Calculations on Bi₂OS₂ (No. 12) with r2SCAN+rVV10 yield an electron affinity of an isolated layer of 3.25 eV, a layer thickness between outermost atomic planes of 3.43 Å, an interlayer d-spacing of the bulk of 5.37 Å and a closest atomic contact between neighboring layers of 3.49 Å.

Calculations on RhSbBr6 (C2) with r2SCAN+rVV10 yield an electron affinity of an isolated layer of 4.80 eV, a layer thickness between outermost atomic planes of 3.00 Å, an interlayer d-spacing of the bulk of 6.15 Å and a closest atomic contact between neighboring layers of 3.74 Å.

Calculations on aluminum monotelluride (AlTe) (No. 187) with r2SCAN+rVV10 yield an electron affinity of an isolated layer of 3.49 eV, a layer thickness between outermost atomic planes of 5.09 Å, a lattice strain on going from bulk to free-standing monolayer of 0.0 %, an interlayer d-spacing of the bulk of 8.67 Å and a closest atomic contact between neighboring layers of 4.28 Å.

Calculations on Co₂ClF₃ (No. 12) with r2SCAN+U+rVV10 yield an electron affinity of an isolated layer of 3.90 eV, a layer thickness between outermost atomic planes of 3.49 Å, an interlayer d-spacing of the bulk of 5.16 Å and a closest atomic contact between neighboring layers of 3.19 Å.

With r2SCAN+rVV10, we obtain for HoBiI6 (C2) (remark: 4f levels left out) an electron affinity of an isolated layer of 3.35 eV, a layer thickness between outermost atomic planes of 3.53 Å, a lattice strain on going from bulk to free-standing monolayer of 0.3 %, an interlayer d-spacing of the bulk of 6.97 Å and a closest atomic contact between neighboring layers of 4.23 Å.

Calculations on CaIF (No. 129) with r2SCAN+rVV10 yield an electron affinity of an isolated layer of 2.02 eV, a layer thickness between outermost atomic planes of 5.81 Å, a lattice strain on going from bulk to free-standing monolayer of -0.2 %, an interlayer d-spacing of the bulk of 9.00 Å and a closest atomic contact between neighboring layers of 4.28 Å.

With r2SCAN+rVV10, we obtain for SnSeS (No. 31) an electron affinity of an isolated layer of 5.20 eV, a layer thickness between outermost atomic planes of 3.20 Å, a lattice strain on going from bulk to free-standing monolayer of -0.2 %, an interlayer d-spacing of the bulk of 6.13 Å and a closest atomic contact between neighboring layers of 3.68 Å.

With r2SCAN+rVV10, we obtain for tantalum disulfide (TaS₂) (No. 160) an electron affinity of an isolated layer of 5.91 eV, a layer thickness between outermost atomic planes of 3.12 Å, a lattice strain on going from bulk to free-standing monolayer of 0.0 %, an interlayer d-spacing of the bulk of 6.16 Å and a closest atomic contact between neighboring layers of 3.59 Å.

Calculations on AsTeSe (No. 12) with r2SCAN+rVV10 yield an electron affinity of an isolated layer of 3.81 eV, a layer thickness between outermost atomic planes of 3.06 Å, an interlayer d-spacing of the bulk of 5.09 Å and a closest atomic contact between neighboring layers of 3.26 Å.

Calculations on ZrTeS₄ (No. 10) with r2SCAN+rVV10 yield an electron affinity of an isolated layer of 4.77 eV, a layer thickness between outermost atomic planes of 2.95 Å, a lattice strain on going from bulk to free-standing monolayer of 0.0 %, an interlayer d-spacing of the bulk of 5.85 Å and a closest atomic contact between neighboring layers of 3.64 Å.

With r2SCAN+rVV10, we obtain for MgBi₂F₁₂ (No. 2) an electron affinity of an isolated layer of 7.55 eV, a layer thickness between outermost atomic planes of 7.62 Å, an interlayer d-spacing of the bulk of 8.17 Å and a closest atomic contact between neighboring layers of 2.75 Å.

With r2SCAN+rVV10, we obtain for CdSb₂F₁₂ (No. 2) an electron affinity of an isolated layer of 6.04 eV, a layer thickness between outermost atomic planes of 7.53 Å, an interlayer d-spacing of the bulk of 8.22 Å and a closest atomic contact between neighboring layers of 2.81 Å.

Calculations on Sb₄P₆Se₁₈ (No. 14) with r2SCAN+rVV10 yield an electron affinity of an isolated layer of 3.94 eV, a layer thickness between outermost atomic planes of 11.14 Å, an interlayer d-spacing of the bulk of 10.48 Å and a closest atomic contact between neighboring layers of 3.43 Å.

Calculations on C₁₇H₁₁LaO₁₁ (No. 2) with r2SCAN+rVV10 yield an electron affinity of an isolated layer of 2.79 eV, a layer thickness between outermost atomic planes of 8.14 Å, an interlayer d-spacing of the bulk of 6.22 Å and a closest atomic contact between neighboring layers of 1.63 Å.

Calculations on Y₂PbI₂ (No. 166) with r2SCAN+rVV10 yield an electron affinity of an isolated layer of 3.91 eV, a layer thickness between outermost atomic planes of 7.23 Å, a lattice strain on going from bulk to free-standing monolayer of 0.0 %, an interlayer d-spacing of the bulk of 10.61 Å and a closest atomic contact between neighboring layers of 4.23 Å.

Calculations on niobium disulfide (NbS₂) (No. 1) (layer: kind 3 of 3) with r2SCAN+rVV10 yield an electron affinity of an isolated layer of 6.05 eV, a layer thickness between outermost atomic planes of 3.12 Å, an interlayer d-spacing of the bulk of 6.09 Å and a closest atomic contact between neighboring layers of 3.55 Å.